Simulation summary

clean W(110), reaction HfCp2Cl2 → Hf(C5H5)2Cl* + Cl* (HfCp2Cl2 = dichlorobis(cyclopentadienyl)hafnium), simulation cell cross-section 1.13 nm²; optB88-vdW//r²SCAN+rVV10 (remark: not checked against measurements); reaction energy from the separated reactants to the adsorbed products, with the surface annealed -2.14 eV